Simulation summary

* amorphous Ga40Sn36Zn24 oxide: r2SCAN (remark: a learned potential made the glass) DC dielectric constant 12.695
* amorphous Zr0.67Hf0.33O2: r2SCAN (remark: a learned potential made the glass) DC dielectric constant 23.439
* amorphous Al2O3-Ta2O5 (46 mol% Ta2O5, balance Al2O3): r2SCAN (remark: a learned potential made the glass) DC dielectric constant 12.046
* amorphous Hf91Ti9 oxide: r2SCAN (remark: a learned potential made the glass) DC dielectric constant 18.373
* amorphous ZnO-In2O3-SiO2-SnO2 (24.7 mol% SiO2, 23.6 mol% SnO2 and 12.4 mol% In2O3, balance ZnO): r2SCAN (remark: a learned potential made the glass) DC dielectric constant 12.578
* amorphous Al2O3-MgO-SiO2 (36.1 mol% MgO and 13.5 mol% SiO2, balance Al2O3): r2SCAN (remark: a learned potential made the glass) DC dielectric constant 8.113
* amorphous Sn0.41In0.39Zn0.2O1.605: r2SCAN (remark: a learned potential made the glass) DC dielectric constant 16.501
* amorphous ZnO-SnO2-Al2O3-Ga2O3 (34.4 mol% SnO2, 14 mol% Al2O3 and 13.4 mol% Ga2O3, balance ZnO): r2SCAN (remark: a learned potential made the glass) DC dielectric constant 12.831
* amorphous Ti79Ba21 oxide: r2SCAN (remark: a learned potential made the glass) DC dielectric constant 23.585
* amorphous In2O3-WO3-Al2O3-SiO2 (26.4 mol% WO3, 18.6 mol% SiO2 and 11.6 mol% Al2O3, balance In2O3): r2SCAN (remark: a learned potential made the glass) DC dielectric constant 11.940
* amorphous HfO2-Y2O3-La2O3-Al2O3 (16.9 mol% Y2O3, 12.2 mol% La2O3 and 6.1 mol% Al2O3, balance HfO2): r2SCAN (remark: a learned potential made the glass) DC dielectric constant 20.122
* amorphous Se57As34In9: r2SCAN (remark: a learned potential made the glass) DC dielectric constant 13.998
* amorphous Zr0.81Y0.19O1.03N0.58: r2SCAN (remark: a learned potential made the glass) DC dielectric constant 28.032
* amorphous Si68K22P10 oxide: r2SCAN (remark: a learned potential made the glass) DC dielectric constant 5.192
* amorphous Se57S27Ge16: r2SCAN (remark: a learned potential made the glass) DC dielectric constant 6.891
* amorphous SiO2-Al2O3-ZrO2 (20.9 mol% ZrO2 and 16.3 mol% Al2O3, balance SiO2): r2SCAN (remark: a learned potential made the glass) DC dielectric constant 6.708